First-principles data

HSE06 on r²SCAN geometries gives B on C's site at the 30° Shockley partial in cubic C in Fd-3m (Burgers vector 1/6⟨112⟩, line along ⟨110⟩, glide plane (111), core structure: glide set, with its core atoms paired along the line, one defect per 10.1 Å of line) (remark: the same calculation in r2SCAN missed its lab check in Si) a defect–dislocation binding energy at EF = EV + 0.07 eV, positive for attraction of 1.16 eV and a defect–dislocation binding energy at EF = EV + 5.13 eV, positive for attraction of 0.56 eV.
HSE06 on r²SCAN geometries gives interstitial C at the C core of the basal 90° Shockley partial in SiC in P63mc (4H polytype, Burgers vector 1/3⟨1-100⟩, line along ⟨11-20⟩, glide plane (0001), core structure: glide set, with the double-period reconstruction, one defect per 12.3 Å of line) (remark: the same calculation in r2SCAN missed its lab check in Si) a defect–dislocation binding energy at EF = EV + 0.49 eV, positive for attraction of 3.96 eV and a defect–dislocation binding energy at EF = EV + 2.91 eV, positive for attraction of 5.72 eV.
DFT (r2SCAN) predicts that interstitial La at the Frank partial of interstitial type in cubic Si in Fd-3m (Burgers vector 1/3⟨111⟩, line along ⟨110⟩, fault plane (111), core structure: 5/7 ring, with every atom fourfold, one defect per 15.4 Å of line) (remark: this method missed its lab check) has a defect–dislocation binding energy at EF = EV + 0.16 eV, positive for attraction of 3.73 eV and a defect–dislocation binding energy at EF = EV + 0.42 eV, positive for attraction of 3.75 eV.
HSE06 on r²SCAN geometries predicts that As on Ga's site at the As core of the 30° Shockley partial in GaAs in F-43m (Burgers vector 1/6⟨112⟩, line along ⟨110⟩, glide plane (111), core structure: glide set, with its core atoms paired along the line, one defect per 16.0 Å of line) (remark: the same calculation in r2SCAN missed its lab check in Si) has an Eb to the dislocation (Eb > 0 attractive), EF at midgap, q_core = 0, q_bulk = +1 of 0.85 eV and a defect–dislocation binding energy for q = 0, positive for attraction of 1.03 eV.
DFT (PBEsol) predicts that interstitial F at the basal ⟨a⟩ edge dislocation in Ru in P63/mmc (Burgers vector 1/3⟨11-20⟩, line along ⟨1-100⟩, glide plane (0001), one defect per 9.3 Å of line) (remark: the same calculation in r2SCAN missed its lab check in other metals) has a defect–dislocation binding energy, positive for attraction of 3.99 eV.
DFT (PBEsol) predicts that Mn on Mo's site at the 1/2⟨111⟩ 71° mixed dislocation in Mo in Im-3m (Burgers vector 1/2⟨111⟩, line along ⟨111⟩, glide plane (110), one defect per 8.1 Å of line) (remark: the same calculation in r2SCAN missed its lab check in other metals) has a defect–dislocation binding energy, positive for attraction of 1.04 eV.
r²SCAN on PBEsol geometries predicts that the Rh vacancy at the 1/2⟨110⟩ edge dislocation in cubic Rh in Fm-3m (1/2⟨110⟩(111) slip system, dislocation line along ⟨112⟩, one defect every 9.3 Å along the dislocation) (remark: this method missed its lab check in other metals) has a defect–dislocation binding energy, positive for attraction of 0.76 eV.
DFT (r2SCAN) predicts that Sn on Ga's site at the threading mixed (a+c) dislocation in GaN in P63mc (Burgers vector 1/3⟨11-23⟩, line along [0001], glide plane (1-100), lowest core structure found, one defect per 10.4 Å of line) (remark: this method missed its lab check in Si; may not be converged with the cell's size; the clean core glided as it trapped holes) has a defect–dislocation binding energy at EF = EV + 0.5 eV, positive for attraction of 0.93 eV and a defect–dislocation binding energy at EF = EV + 1.99 eV, positive for attraction of 1.73 eV.
RPBE on PBEsol geometries gives Ru on Al's site at the 1/2⟨110⟩ 60° dislocation in cubic Al in Fm-3m (1/2⟨110⟩(111) slip system, dislocation line along ⟨110⟩, one defect every 8.5 Å along the dislocation) (remark: the same calculation in r2SCAN missed its lab check) a defect–dislocation binding energy, positive for attraction of 0.24 eV.
DFT (PBEsol) gives Nb on W's site at the 1/2⟨111⟩ edge dislocation in cubic W in Im-3m (1/2⟨111⟩(110) slip system, dislocation line along ⟨112⟩, one defect every 7.7 Å along the dislocation) (remark: the same calculation in r2SCAN missed its lab check) a defect–dislocation binding energy, positive for attraction of 0.43 eV.
DFT (PBEsol) gives interstitial F at the 1/2⟨110⟩ 60° dislocation in cubic Ir in Fm-3m (1/2⟨110⟩(111) slip system, dislocation line along ⟨110⟩, one defect every 8.1 Å along the dislocation) (remark: the same calculation in r2SCAN missed its lab check in other metals) a defect–dislocation binding energy, positive for attraction of 3.61 eV.
RPBE on PBEsol geometries predicts that Ta on Nb's site at the 1/2⟨111⟩ edge dislocation in cubic Nb in Im-3m (1/2⟨111⟩(110) slip system, dislocation line along ⟨112⟩, one defect every 8.0 Å along the dislocation) (remark: the same calculation in r2SCAN missed its lab check in other metals; only the best place tried, as it's hardly bound or is repelled) has a defect–dislocation binding energy, positive for attraction of -0.01 eV.
DFT (PBEsol) gives S on Cu's site at the 1/2⟨110⟩ 60° dislocation in cubic Cu in Fm-3m (1/2⟨110⟩(111) slip system, dislocation line along ⟨110⟩, one defect every 7.6 Å along the dislocation) (remark: the same calculation in r2SCAN missed its lab check) a defect–dislocation binding energy, positive for attraction of 0.25 eV.